Calculated properties

antifluorite Be2B in Fm-3m; PBE; density ρ 2.01 g/cm^3; energy relative to competing phases 56 meV per atom; cohesive energy 4.53 eV/atom; total DOS at the Fermi energy 0.25 per eV per atom; vs experiment: density = 1.89 g/cm³ (cubic)
YMoGe (yttrium molybdenum germanide) in P4/nmm; r2SCAN; density ρ 7.16 g/cm^3; cohesive energy 5.09 eV/atom; total DOS at the Fermi energy 0.58 per eV per atom